DFT results

crystal & space group & system & functional & remark & ΔE$_{B}$(Al 2p) relative to the perfect crystal [eV] \\
\hline
alpha-aluminum oxide & R$\bar{3}$c, #167 & N-C pair (N$_{O}$–C$_{Al}$), charge -2, atom: Al with 5 O at 1.77 to 2.06 Å and 1 N at 2.10 Å, 2.1 Å from the defect & HSE06 ΔSCF on r2SCAN geometries & such values missed their lab check, which had only other elements & -0.64 \\